* As3Cd4Cu in P-6m2, #187, pressurized to 6 GPa: MACE-MPA-0 (machine-learned potential) mean atomic volume 20.2 Å^3/atom
* Ni2GaBi in Pmc21, +2.4% uniaxial strain along [001]: LDA mean atomic volume 15.6 Å^3/atom